Calculated properties

formula & space group & case & theory & remark & result \\
\hline
BiSbSe2Te & - & two-dimensional crystal, under an in-plane biaxial strain of +3% & PBEsol & without LO-TO splitting & top zone-centre optical mode 173 cm⁻¹ \\
BaCaO6Ti2 & Amm2 & - & r²SCAN & - & electron band mass 0.73 m_0 \\
CO6Si2 & C2 & - & PBE & without LO-TO splitting & top zone-centre optical mode 1150 cm⁻¹ \\
CKNTe & Pbcm & - & vdW-DF & - & lowest Γ-point phonon frequency excluding acoustic modes (imaginary reported as negative) 24.05 cm⁻¹ \\